DFT results

Calculations on the densely packed step exposing a triangular microfacet (step B) on the (111) facet of NiSi2 (nickel disilicide) (fluorite structure, unreconstructed, terrace ending in a whole Si-Ni-Si layer, one layer high, from the vicinal (221) surface with terraces 11.0 Å wide, second lowest-energy edge termination in PBEsol at midway chemical potentials, whose least coordinated atom is Ni with 4 neighbours, with 1 fewer Si atom per period than the crystal and its terraces would have) with LDA on rescaled PBEsol geometries (remark: rough, as it depends on the slab's thickness; such dipoles came out smaller than the few measured ones) yield an electric dipole moment of one repeat length of step (positive for work function change ΔΦ < 0) of -0.216 D.

Calculations on the step edge parallel to [1-11] between (110) terraces of NiAl (nickel monoaluminide) (Pm-3m) (no reconstruction, monolayer-high, from the (4 3 -1) vicinal surface with 8.2 Å wide terraces) with r2SCAN+rVV10 on rescaled PBEsol geometries (remark: such dipoles came out smaller than the few measured ones) yield an electric dipole moment of one repeat length of step (positive for work function change ΔΦ < 0) of 0.187 D.

With DFT (PBEsol), we obtain for the B step (close-packed, with a triangular microfacet) on the (111) surface of CoSi2 (fluorite structure, unreconstructed, terrace ending in a whole Si-Co-Si layer, one layer high, from the vicinal (221) surface with terraces 10.8 Å wide, second lowest-energy edge termination in PBEsol at midway chemical potentials, whose least coordinated atom is Si with 4 neighbours, with 1 more Si atom per period than the crystal and its terraces would have) (remark: rough, as it depends on the slab's thickness; such dipoles came out smaller than the few measured ones) an electric dipole moment of one repeat length of step (positive for work function change ΔΦ < 0) of -0.021 D.

Calculations on the step along [1-10] on the (110) surface of RuAl (Pm-3m) (unreconstructed, one layer high, from the vicinal (5 5 -1) surface with terraces 14.9 Å wide, lowest-energy edge termination in PBEsol at midway chemical potentials, whose least coordinated atom is Al with 7 neighbours, with 0.5 more Al atoms per period than the crystal and its terraces would have) with RPBE on rescaled PBEsol geometries (remark: such dipoles came out smaller than the few measured ones) yield an electric dipole moment of one repeat length of step (positive for work function change ΔΦ < 0) of 0.070 D.

With LDA on rescaled PBEsol geometries, we obtain for the [-12-10]-oriented step edge, as found on vicinal surfaces inclined toward (0001), on the (10-11) face of Ru (ruthenium) (P63/mmc) (monolayer-high step on the unreconstructed (10-12) vicinal surface, 6.0 Å wide terraces with closely spaced top two planes, PBEsol minimum-energy edge termination with 7-fold coordinated Ru as its least coordinated atom) (remark: such dipoles came out smaller than the few measured ones) an electric dipole moment of one repeat length of step (positive for work function change ΔΦ < 0) of 0.159 D.

Calculations on the step edge parallel to [010] between (100) terraces of TiN (titanium nitride) (Fm-3m) (no reconstruction, monolayer-high, from the (501) vicinal surface with 10.5 Å wide terraces) with DFT (PBEsol) (remark: rough, as it depends on the slab's thickness; such dipoles came out smaller than the few measured ones) yield an electric dipole moment of one repeat length of step (positive for work function change ΔΦ < 0) of 0.004 D.

Calculations on the step edge parallel to [3-31] between (110) terraces of MoSi2 (molybdenum disilicide) (C11b structure, unreconstructed, one layer high, from the vicinal (5 4 -3) surface with terraces 10.2 Å wide) with LDA on rescaled PBEsol geometries (remark: such dipoles came out smaller than the few measured ones) yield an electric dipole moment of one repeat length of step (positive for work function change ΔΦ < 0) of 0.078 D.

With DFT (PBEsol), we obtain for the step along [001] on the (110) surface of Cu (Fm-3m) (unreconstructed, one layer high, from the vicinal (210) surface with terraces 3.8 Å wide) (remark: such dipoles came out smaller than the few measured ones) an electric dipole moment of one repeat length of step (positive for work function change ΔΦ < 0) of 0.031 D.

With r2SCAN+rVV10 on rescaled PBEsol geometries, we obtain for the {100}-microfaceted close-packed step (A step) on the (111) surface of Ir (iridium) (Fm-3m) (no reconstruction, monolayer-high, from the (112) vicinal surface with 6.3 Å wide terraces) (remark: such dipoles came out smaller than the few measured ones) an electric dipole moment of one repeat length of step (positive for work function change ΔΦ < 0) of 0.119 D.

Calculations on the step along [1-11] on the (110) surface of WSi2 (C11b structure, unreconstructed, one layer high, from the vicinal (3 2 -1) surface with terraces 9.8 Å wide, lowest-energy edge termination in PBEsol at midway chemical potentials, whose least coordinated atom is Si with 5 neighbours, stoichiometric) with r2SCAN+rVV10 on rescaled PBEsol geometries (remark: such dipoles came out smaller than the few measured ones) yield an electric dipole moment of one repeat length of step (positive for work function change ΔΦ < 0) of -0.265 D.

With LDA on rescaled PBEsol geometries, we obtain for the step edge parallel to [001] between (110) terraces of Mo (molybdenum) (Im-3m) (no reconstruction, monolayer-high, from the (750) vicinal surface with 13.3 Å wide terraces) (remark: such dipoles came out smaller than the few measured ones) an electric dipole moment of one repeat length of step (positive for work function change ΔΦ < 0) of 0.242 D.

Calculations on the [11-2]-oriented open step edge on the (111) face of Rh (rhodium) (Fm-3m) (no reconstruction, monolayer-high, from the (132) vicinal surface with 5.3 Å wide terraces) with RPBE on rescaled PBEsol geometries (remark: such dipoles came out smaller than the few measured ones) yield an electric dipole moment of one repeat length of step (positive for work function change ΔΦ < 0) of 0.320 D.

With LDA on rescaled PBEsol geometries, we obtain for the {100}-microfaceted close-packed step (A step) on the (111) surface of Al (aluminum) (Fm-3m) (no reconstruction, monolayer-high, from the (223) vicinal surface with 11.5 Å wide terraces) (remark: such dipoles came out smaller than the few measured ones) an electric dipole moment of one repeat length of step (positive for work function change ΔΦ < 0) of -0.063 D.

With DFT (PBEsol), we obtain for the [1-100]-oriented open step edge on the (0001) face of Co (cobalt) (P63/mmc) (vicinal (11-24), 2.5 Å terraces, step height 1 ML, no reconstruction, avg. of 2 alternating steps) (remark: such dipoles came out smaller than the few measured ones) an electric dipole moment of one repeat length of step (positive for work function change ΔΦ < 0) of 0.248 D.

With RPBE on rescaled PBEsol geometries, we obtain for the step edge parallel to [001] between (110) terraces of Ta (tantalum) (Im-3m) (no reconstruction, monolayer-high, from the (320) vicinal surface with 11.6 Å wide terraces) (remark: such dipoles came out smaller than the few measured ones) an electric dipole moment of one repeat length of step (positive for work function change ΔΦ < 0) of 0.465 D.

Calculations on the [11-2]-oriented open step edge on the (111) face of Al3Sc (scandium trialuminide) (L12 structure, unreconstructed, one layer high, from the vicinal (243) surface with terraces 8.6 Å wide, second lowest-energy edge termination in PBEsol at midway chemical potentials, whose least coordinated atom is Al with 6 neighbours, with 0.33 fewer Sc atoms per period than the crystal and its terraces would have) with DFT (PBEsol) (remark: such dipoles came out smaller than the few measured ones) yield an electric dipole moment of one repeat length of step (positive for work function change ΔΦ < 0) of 0.017 D.